First-principles data

compound	space group	theory	result
KCoCrF₆	No. 2	r2SCAN+U	effective electron mass m*_e (∥ [011̄]) 0.89 m_0
TlCeSn2Br8	P2/m	r2SCAN+U	effective electron mass m*_e (∥ [101]) 6.9 m_0; electron effective mass m_e* at 4° to [101̄] 45 m_0
CsRb₂LaF₆	No. 12	r2SCAN	m_e* at 15° from a 0.54 m_0; electron effective mass along the b axis 0.55 m_0; electron mass 15° off the ab-plane normal 0.62 m_0
GaCl₃	No. 12	r2SCAN+rVV10	electron effective mass along the b axis 0.60 m_0; electron mass 2° off the ab-plane normal 0.66 m_0; m_e* at 2° from a 0.70 m_0
Tl2PbBeCl6	R3	r2SCAN+rVV10	m_e* (∥ ab) 2.2 m_0; electron effective mass along [001] 1.6 m_0
KLi₂VO₄	No. 121	r2SCAN	m_e* (∥ ab) 6.3 m_0; electron effective mass along [001] 3.8 m_0
K₂PO₄	No. 14	r2SCAN	m_e* at 11° from a 16 m_0; electron mass 11° off the ab-plane normal 34 m_0; electron effective mass along the b axis 40 m_0
NaTlNpS₃	No. 11	r2SCAN+rVV10	electron effective mass along the b axis 3.5 m_0; conduction-band effective mass along the bc-plane normal 19 m_0
Cu₂GeF₈	No. 12	r2SCAN+rVV10	electron m* (∥ a) 15 m_0; electron effective mass along the b axis 30 m_0
RbLi2P	Pmmn	r2SCAN	electron effective mass along the b axis 0.27 m_0; electron effective mass along [001] 0.28 m_0; electron m* (∥ a) 0.50 m_0
CsLaNiBr₆	No. 149	r2SCAN+U+rVV10	m_e* (∥ ab) 34 m_0; electron effective mass along [001] 27 m_0
Na₂WS₄	No. 121	r2SCAN+rVV10	m_e* (∥ ab) 0.95 m_0; electron effective mass along [001] 0.58 m_0